Calculated properties

| Compound | Symmetry | Case | Method | Result |
|---|---|---|---|---|
| AuGaSeTe | P3m1 | P = 2 GPa | PET-OMat-S (machine-learned potential) | V/N 27.8 A^3/atom |
| KLaZr2O6 | Amm2 | - | MACE-MPA-0 (machine-learned potential) | V/N 14.7 A^3/atom |
| EuCdSTe | R3m | - | GGA-PBE | lowest optical phonon frequency at Γ (imaginary shown as negative) 43.72 cm⁻¹ |
| ordered CdS0.25Se0.25Te0.5 | Pm | -3% biaxial strain parallel to (001) | GGA-PBEsol | V/N 29.3 A^3/atom |